Calculated properties

HfNb2N (P4/nmm), +3% biaxial strain in the (001) plane, other dimensions held by DFT-HSE06 => lowest q = 0 optical phonon frequency ν_opt (minus sign if imaginary) 73.61 cm⁻¹
CdAg3 (P-6m2, #187) by DFT-r2SCAN => ρ 10.01 g cm⁻³, average distance from each atom to its closest neighbor 2.904 Å, unit-cell parameter a 2.970 Å, c-axis lattice parameter 9.473 Å, Cd-site bond length averaged over the 12 nearest neighbours 2.967 Å